We ran HSE06 on r2SCAN geometries on an In atom (neighbours O at 2.04, 2.16, 2.39 and 2.51 Å; H at 1.73 Å; nearest metal In at 3.19 Å; 1.73 Å from the defect) at an O vacancy holding one H (charge -1; as H on metal; the missing O was bonded to 2 In and 1 Ga; nearest metals In at 2.0 Å, Ga at 2.2 Å, In at 2.3 Å, In at 3.4 Å and Ga at 3.6 Å) in a-InGaZnO (In:Ga:Zn = 3:1:1) (remark: such values missed their lab check, which had only other elements; a learned potential made the glass; metals trap two of the electrons, and in HSE06 such forms are almost never as stable as charge +1) and found that its quadrupole coupling C_Q of ¹¹⁵In is 459 MHz and its field-gradient asymmetry η is 0.89.